| crystal | space group | case | method | remark | result |
|---|---|---|---|---|---|
| tetragonal MgSc2Au2 | P4/mbm, no. 127 | - | DFT-r2SCAN | - | electronic density of states near the Fermi level (within about 0.2 eV) 0.757 states/eV per atom |
| NiZn2Al6 | P-62m | (10-10) surface, 17.9 Å film | DFT-PBEsol | doubtful: the k-mesh, or the interpolation on it, may be too coarse | electronic density of states near the Fermi level (within about 0.2 eV) 0.307 states/eV per atom |
| triclinic Ba3LaO4 | P-1, no. 2 | Cl substitutional on O (next to 4 Ba and 2 La), site fraction 1/16 | r²SCAN+SOC | - | electronic density of states near the Fermi level (within about 0.4 eV) 0.274 states/eV per atom |
| monoclinic TiSiO4 (titanium orthosilicate) | P2_1/c, no. 14 | - | DFT (LDA) | doubtful: it includes the strain energy of another functional's geometry | heat of formation -3.23 eV atom⁻¹ |